Simulation summary

formula & case & theory & Ga-O distance [Å] \\
\hline
gaseous Ga(OH)⁺ & doublet, cation of: hydroxogallium & ωB97X-D3(BJ) & 1.757 \\